Calculated properties

We ran ωB97X-D3(BJ) on gaseous furan and found that its algebraically smallest Hirshfeld charge of an individual CH moiety is -0.03 e, its Hirshfeld charge of the most positive CH group is 0.08 e and its Hirshfeld atomic charge of O is -0.09 e. We ran ωB97X-D3(BJ) on gaseous tBu-dad⁺ (doublet, cation of: 1,4-di-tert-butyl-1,4-diazabutadiene) (remark: the ion is at best metastable) and found that its algebraically smallest Hirshfeld charge of an individual CH moiety is 0.14 e, its Hirshfeld charge of the most positive CH group is 0.27 e, its min. Hirshfeld spin on one CH3 group is 0.00, its highest Hirshfeld spin population on one CH3 group is 0.06, its lowest Hirshfeld spin population on one C atom that bears no H is 0.00 and its highest Hirshfeld spin population on one C atom that bears no H is 0.05. When gaseous pyrrole is calculated with ωB97X-D3(BJ), the algebraically smallest Hirshfeld charge of an individual CH moiety is -0.06 e, the Hirshfeld charge of the most positive CH group is 0.02 e and the Hirshfeld charge of the NH group is 0.07 e. When gaseous pyridazine⁻ (doublet, anion of: pyridazine) is calculated with ωB97X-D3(BJ) (remark: more diffuse functions might bind the anion more; the ion is at best metastable), the algebraically smallest Hirshfeld charge of an individual CH moiety is -0.17 e, the Hirshfeld charge of the most positive CH group is -0.05 e, the Hirshfeld charge on each N atom is -0.28 e, the min. Hirshfeld spin on one CH group is 0, the highest Hirshfeld spin population on one CH group is 0.23 and the Hirshfeld spin population on each N atom is 0.27. We ran ωB97X-D3(BJ) on gaseous imidazole and found that its algebraically smallest Hirshfeld charge of an individual CH moiety is 0.02 e, its Hirshfeld charge of the most positive CH group is 0.12 e, its Hirshfeld charge of the NH group is 0.08 e and its q_Hirshfeld of the N atom not bonded to H is -0.24 e.